{"compound": "KScSeS", "space_group": "R3m, no. 160", "method": "r2SCAN", "nearest-neighbour Sc–S distance [Å]": 2.63, "nearest-neighbour Sc–Se distance [Å]": 2.72, "nearest-neighbour K–S distance [Å]": 3.16}
{"compound": "Ag₃PuI₂F₆", "space_group": "C2/m, no. 12", "method": "r2SCAN", "nearest-neighbour Pu–F distance [Å]": 2.08, "nearest-neighbour Ag–F distance [Å]": 2.60, "nearest-neighbour Ag–I distance [Å]": 2.71}
{"compound": "lithium astatide (LiAt)", "space_group": "P6₃mc, no. 186", "method": "r²SCAN+rVV10", "nearest-neighbour Li–At distance [Å]": 2.84}
{"compound": "Ce₂VCdAs₂O₂", "space_group": "P4̄m2, no. 115", "method": "r2SCAN", "nearest-neighbour Ce–O distance [Å]": 2.36, "nearest-neighbour Cd–As distance [Å]": 2.66, "nearest-neighbour V–As distance [Å]": 2.66}
{"compound": "Cu7Se2S2", "space_group": "Cmmm", "method": "r2SCAN", "nearest-neighbour Cu–S distance [Å]": 2.16, "nearest-neighbour Cu–Se distance [Å]": 2.46}
{"compound": "RbYPuBr₆", "space_group": "P3̄1c, no. 163", "method": "r²SCAN+U", "nearest-neighbour Y–Br distance [Å]": 2.81, "nearest-neighbour Pu–Br distance [Å]": 3.02, "nearest-neighbour Rb–Br distance [Å]": 3.45}
{"compound": "CeMgSbN", "space_group": "P4/nmm, no. 129", "method": "r2SCAN", "nearest-neighbour Ce–N distance [Å]": 2.34, "nearest-neighbour Mg–Sb distance [Å]": 2.83}
{"compound": "Na₂VAs₂", "space_group": "Ibam, no. 72", "method": "r2SCAN", "nearest-neighbour V–As distance [Å]": 2.40, "nearest-neighbour Na–As distance [Å]": 3.02}
{"compound": "La₁₂Ni₅Bi", "space_group": "Immm, no. 71", "method": "r2SCAN", "first-neighbor distance r(Ni–Ni) [Å]": 2.65, "nearest-neighbour La–Ni distance [Å]": 2.76, "nearest-neighbour La–Bi distance [Å]": 3.60}
{"compound": "LaRh2SbAs", "space_group": "P4/nmm", "method": "r2SCAN", "nearest-neighbour Rh–As distance [Å]": 2.46, "nearest-neighbour Rh–Sb distance [Å]": 2.63, "nearest-neighbour La–As distance [Å]": 3.25}
{"compound": "GaGeS", "space_group": "R3̄m, no. 166", "method": "r²SCAN+rVV10", "first-neighbor distance r(Ge–Ge) [Å]": 2.36, "nearest-neighbour Ga–S distance [Å]": 2.38}
{"compound": "Tl4CeBi3S8", "space_group": "R-3m", "method": "r²SCAN+rVV10", "nearest-neighbour Bi–S distance [Å]": 2.84, "nearest-neighbour Ce–S distance [Å]": 2.84, "nearest-neighbour Tl–S distance [Å]": 3.19}
{"compound": "C₁₉H₁₄FeNO₃Re", "space_group": "P1̄, no. 2", "method": "r²SCAN+rVV10", "nearest-neighbour H–C distance [Å]": 1.08, "nearest-neighbour C–O distance [Å]": 1.16, "nearest-neighbour N–C distance [Å]": 1.28, "first-neighbor distance r(C–C) [Å]": 1.42, "nearest-neighbour Re–C distance [Å]": 1.90, "nearest-neighbour Fe–C distance [Å]": 2.02}
{"compound": "In7SnBi2", "space_group": "P-1", "method": "r²SCAN+rVV10", "first-neighbor distance r(In–In) [Å]": 2.99, "nearest-neighbour In–Bi distance [Å]": 3.14, "nearest-neighbour Sn–Bi distance [Å]": 3.17}
{"compound": "La₂Rh₅B₄", "space_group": "Fmmm, no. 69", "method": "r2SCAN", "nearest-neighbour Rh–B distance [Å]": 2.13, "nearest-neighbour La–B distance [Å]": 3.05}
{"compound": "LaAuIn", "space_group": "P6̄2m, no. 189", "method": "r2SCAN", "nearest-neighbour Au–In distance [Å]": 2.88, "nearest-neighbour La–Au distance [Å]": 3.19}